Compound, Space group, System, Functional, Atomic volume [Å³/atom]
NiRu, R-3m, +1.2% biaxial strain in the (0001) plane, CHGNet 0.3.0 (machine-learned potential), 12.8